Computed values

| Compound | Space group | Case | Theory | Remark | Result | observed |
|---|---|---|---|---|---|---|
| Cd2HgTe3 | I-4m2 | -0.8% biaxial strain in the (001) plane | r2SCAN | without LO-TO splitting | highest Γ-point phonon frequency 149 cm-1 | - |
| LiIn2Ge2 | No. 141 | - | WC | - | cell volume per atom 23.1 Å³ per atom | - |
| Ga3PAs2 | No. 156 | shear strain of +1.12% between the [1-100] and [0001] directions | HSE06@PBE | - | calculated Eg^dir 1.598 eV | - |
| SnSi7Ge8 | Pm | - | GFN1-xTB (tight binding) | doubtful: the gap is so narrow that the bands may be crossed or inverted | calculated band gap 0.11 eV | - |
| GaN | - | +3.6% biaxial strain parallel to (11-20) | GW (G0W0@PBE) | - | calculated band gap 2.13 eV | unstrained GaN (wurtzite, P63mc): band gap 3.44 eV (300 K) |
| zinc blende AlP | No. 216 | - | PBE | - | density ρ 2.306 g/cm3; mean nearest-neighbour distance 2.384 angstrom; lattice constant a 5.506 angstrom; average distance from the Al site to its 4 nearest neighbors 2.384 angstrom | density 2.424 g/cm³, a = 5.463 Å (zincblende, 300 K) |
| CoPdNi6 | No. 123 | - | r2SCAN | - | E_form 0.01 eV atom⁻¹ | - |
| Sc5YN6 | No. 12 | - | r2SCAN | - | cell volume per atom 12.0 Å³ per atom | - |
| Cd2AsCl | No. 156 | - | PBE+D3(BJ) | - | density ρ 4.772 g/cm3; mean nearest-neighbour distance 2.624 angstrom; lattice constant a 4.466 angstrom; cell length c 6.753 angstrom; average distance from the Cl site to its 4 nearest neighbors 2.829 angstrom | - |
| MgZnW2O8 | No. 3 | - | PBE | - | E_form -2.17 eV atom⁻¹ | - |
| Ti2SiGe | C2/m | - | PET-OMAD-S (machine-learned potential) | - | E_form -0.57 eV atom⁻¹ | - |
| HfTiO4 | No. 119 | [001] axis strained uniaxially by +2% | MACE-MPA-0 (machine-learned potential) | - | cell volume per atom 13.1 Å³ per atom | - |
| Y3Cr5GeO14 | No. 143 | - | PBE+U | - | E_form -2.71 eV atom⁻¹ | - |
| orthorhombic tridymite (SiO2) | No. 20 | [100] axis strained uniaxially by +0.75% | non-SCC DFTB (tight binding) | - | strain energy per atom 0.109 meV per atom; axial stress under uniaxial loading (tensile positive) 0.338 GPa | - |
| SnPbSSe | No. 26 | - | LDA | - | cell volume per atom 24.7 Å³ per atom | - |
| ScMn6Sn4Ge2 | No. 191 | - | PET-OMat-S (machine-learned potential) | - | cell volume per atom 16.2 Å³ per atom | - |